Computed values

cubic perovskite SrNbO3 | r²SCAN | net magnetization: 0.00 μB per atom
ordered SnTe0.5S0.5 (Pmc21) | r2SCAN+rVV10 | net magnetization: 0.00 μB per atom
Tl4BaS7 (Pmn21) | r²SCAN | net magnetization: 0.00 μB per atom
Y2AgBiAl2Ti2O12 (P1) | MS2 | net magnetization: 0.00 μB per atom
wulfenite (PbMoO4), temperature: 900, bands: hse06, carriers: electrons, doping: 19 | AMSET without the carriers' screening of phonons (r2SCAN's bands fitted to HSE06's, with spin-orbit coupling) | μn at 900 K from AMSET: 1 cm²/Vs | μe (AMSET, 900 K, second-best axis): 2 cm²/Vs | relative contribution of polar optical phonons to electron scattering in the pure crystal at 900 K: 100 % | 1/τ_POP (electrons, pure crystal, 900 K): 967.6 per ps | AMSET carrier mobility at an n-type doping level of 10¹⁹ cm⁻³ and T = 900 K: 1 cm²/Vs | electrical conductivity at an electron concentration of 10¹⁹ cm⁻³ and 900 K (AMSET): 2 S/cm
CuScSe2 (C2/m), temperature: 300 | Boltzmann equation in PET-MAD, on a structure that the potential relaxed and DFT didn't | relative coherence contribution to the lattice thermal conductivity at 300 K (BTE, machine-learned potential): 5.71 % | 4ph share of the total scattering rate of heat-carrying phonons at 300 K (phonon BTE with an ML potential): 8.7 % | Λ50 at 300 K (phonon BTE, MLIP): 38.6 nm | κ_lat (a axis, 300 K, MLIP-BTE): 2.94 W/(m K) | κph,b (300 K, MLIP + BTE): 4.13 W/(m K) | lattice thermal conductivity κL in the c direction at 300 K from the phonon BTE with a machine learning interatomic potential: 2.58 W/(m K)
AgInTe2 (I-42d) | HSE | calculated minimum direct band gap: 0.99 eV [expt.: smallest direct gap 1.12 eV (300 K, absorption)]
CsIn2Sb2 (Immm), (105) surface | r2SCAN+rVV10 | vacuum work function: 3.24 eV
Hf2TaN3 (P63/mmc) | r²SCAN | imaginary part of the interband dielectric function averaged over 800–2500 nm: 45.2 | spectrally averaged (700–1350 nm) volume-normalised absorption of a small nanosphere in water: 3.3 μm² per μm³ | spectrally averaged (400–700 nm) volume-normalised absorption of a small nanosphere in water: 17.9 μm² per μm³
CuNb3O8 (Ibam) | r²SCAN | ΔEf: -2.56 eV/atom
VMo3O11F (Pc) | r²SCAN | ΔEf: -2.21 eV/atom
NbTeI3(11-1) surface (P2/c) | r2SCAN+rVV10 | surface formation energy: 0.20 J/m^2